First-principles data

Crystal & Space group & Method & Remark & Average vF [10⁵ m/s] \\
\hline
Sn2GeC & P3m1 & LDA & - & 4.152 \\
RhAl3 intermetallic & Pm-3m & PBE & doubtful & 5.770 \\
AuAg2Bi & P-6m2 & PBEsol & doubtful & 9.516 \\
tantalum zinc silicide Ta2ZnSi & Pmmm & PBE & doubtful & 5.653 \\